First-principles data

LaRh2(110)/AlP(110) junction by r2SCAN+rVV10 => shortest interfacial contact distance 2.30 angstrom, interfacial dipole -0.73 eV
LaMg2(111)/Cd2GeAs4(001) junction by r2SCAN+rVV10 => shortest interfacial contact distance 2.57 angstrom, interfacial dipole -1.23 eV
TaP(101)/HfSiO4(100) junction by r2SCAN+rVV10 => shortest interfacial contact distance 2.10 angstrom, interfacial dipole 0.29 eV
Pm-3m CoAl(100) on R-3 La4Ti3O12(0001) by r2SCAN+rVV10 => shortest interfacial contact distance 1.93 angstrom, interfacial dipole 1.98 eV
Zn(0001)/Cu2ZnSiTe4(110) junction by r2SCAN+rVV10 => shortest interfacial contact distance 2.36 angstrom, interfacial dipole 0.08 eV
YMg(111)/SrMg2N2(0001) junction by r2SCAN+rVV10 => shortest interfacial contact distance 2.23 angstrom, interfacial dipole 0.78 eV
I4/mmm MoSi2(001) on R-3m B6P(10-11) by r2SCAN+rVV10 => shortest interfacial contact distance 2.00 angstrom, interfacial dipole -1.22 eV
CuAu3(110)/AlF3(10-14) junction by r2SCAN+rVV10 => shortest interfacial contact distance 1.95 angstrom, interfacial dipole -1.55 eV